{"formula": "SnRuMg2", "sg": "P6_3/mmc, #194", "case": "cell parameters taken from Mg2RuGa", "xc": "r2SCAN meta-GGA", "average nearest-neighbor distance [Å]": 2.656, "average nearest-neighbor distance at the 3-coordinate Sn site [Å]": 2.495}
{"formula": "Ba2IrZnN", "sg": "P4/mmm", "case": "-2% uniaxial strain along [110]", "xc": "r2SCAN meta-GGA", "remark": "without LO-TO splitting", "top zone-centre optical mode [1/cm]": 789}
{"formula": "SnCo", "sg": "Cmcm, #63", "xc": "HISS", "mean atomic volume [Å3/atom]": 16.1}
{"formula": "Os2Ca2Ge2C", "sg": "C2/m, #12", "xc": "PET-OMat-S (machine-learned potential)", "remark": "without LO-TO splitting", "top zone-centre optical mode [1/cm]": 928}